Computed values

Crystal	Case	Method	Acceptor ionization energy (0/-1) [eV]	ε(-1/-2) − Ev [eV]
α-aluminium oxide	Li_Al	r²SCAN	0.48	0.87